{"compound": "ordered Mg0.2Zn0.8S", "space_group": "#156", "system": "S-site F (FS), at (0, 0, 0.13) on Wyckoff site 1a, growth optimized to form this defect", "method": "r2SCAN with HSE06 band edges", "remark": "further charges may be stable", "formation energy with Fermi level in mid gap [eV]": 1.65}
{"compound": "rhombohedral lanthanum cobalt manganese oxide", "system": "(11-20) facet, terminated by O over O and O, from the bulk band edges", "method": "r2SCAN+U", "electron affinity [eV]": 4.11}
{"compound": "calcium zinc oxysulfide", "space_group": "#186", "system": "Zn vacancy (VZn), in the growth regime where the defect forms most readily", "method": "r2SCAN with HSE06 band edges", "formation energy with Fermi level at valence band top (charge +4) [eV]": 1.11, "formation energy with Fermi level at valence band top (charge +3) [eV]": 1.18, "formation energy with Fermi level at valence band top (charge +2) [eV]": 1.49, "formation energy with Fermi level at valence band top (charge +1) [eV]": 2.60, "formation energy with Fermi level at valence band top (charge 0) [eV]": 3.04, "formation energy with Fermi level at valence band top (charge -1) [eV]": 4.15}
{"compound": "cerium diantimonide", "space_group": "#64", "system": "(111) facet, terminated by Sb over Sb and Sb", "method": "r2SCAN+rVV10", "moment within spheres of topmost atoms (Ce) [μB]": 0.99}
{"compound": "Lu2Ti4O11", "space_group": "C2/c", "system": "Lu vacancy", "method": "r2SCAN with HSE06 band edges", "remark": "further charges may be stable", "transition level above valence band (+3/+2) [eV]": 0.57, "transition level below conduction band (+3/+2) [eV]": 4.23, "transition level above valence band (+2/+1) [eV]": 1.56, "transition level below conduction band (+2/+1) [eV]": 3.25, "transition level above valence band (+1/-3) [eV]": 1.58, "transition level below conduction band (+1/-3) [eV]": 3.22}
{"compound": "MgSi0.25Ge0.75P2", "space_group": "#122", "system": "random alloy", "method": "HSE06", "theoretical band gap [eV]": 2.07}
{"compound": "Cs4Mg3H10", "space_group": "Cmce", "system": "Sr on Cs's site, site 8f at 0 0.05 0.36, in equilibrium with the phases into which the crystal would decompose", "method": "r2SCAN with HSE06 band edges", "remark": "further charges may be stable", "formation energy with Fermi level in mid gap [eV]": -0.08}
{"compound": "Ag2CdSe2SiTe2", "space_group": "#5", "system": "(110) facet, terminated by half a plane of Cd over Te, from the bulk band edges", "method": "r2SCAN+rVV10", "electron affinity [eV]": 4.41}
{"compound": "Cu3GaIn2Se6", "space_group": "#5", "system": "In antisite on the Cu site (InCu), 2b position, fractional coordinates 0, 0.25, 0.5, optimal growth conditions for forming the defect", "method": "r2SCAN with HSE06 band edges", "remark": "further charges may be stable", "formation energy with Fermi level in mid gap [eV]": 0.51}
{"compound": "2H-tungsten(IV) sulfide", "system": "S-site Sn (SnS)", "method": "HSE06", "emission width at 300 K (electron capture at charge 0) [eV]": 0.21}
{"compound": "indium gallium zinc oxide", "space_group": "#10", "system": "Zn vacancy (VZn), chemically ordered alloy", "method": "r2SCAN", "remark": "the host may rearrange around v_Zn(+1); a lower state of v_Zn(+1) may be missing", "transition level above valence band (+1/-2) [eV]": 0.21}
{"compound": "Cu2CdSiSe2S2", "space_group": "#31", "system": "random alloy", "method": "HSE06", "theoretical band gap [eV]": 1.92}
{"compound": "iron(III) tellurate", "space_group": "#136", "system": "(100) facet, terminated by 3 O over Fe2Te", "method": "r2SCAN+U", "surface energy [J/m2]": 1.23}
{"compound": "trititanium pentaoxide", "space_group": "#12", "system": "(001) facet, terminated by O over TiO", "method": "r2SCAN", "work function [eV]": 3.91}
{"compound": "MgHfRhIr", "space_group": "F-43m", "system": "(111) surface, ending in Rh over Hf", "method": "r2SCAN", "work function [eV]": 4.29}
{"compound": "gallium(III) fluoride", "space_group": "#167", "system": "Ga-site Si (SiGa)", "method": "r2SCAN with HSE06 band edges", "remark": "further charges may be stable", "transition level above valence band (+1/0) [eV]": 7.02, "transition level below conduction band (+1/0) [eV]": 0.73}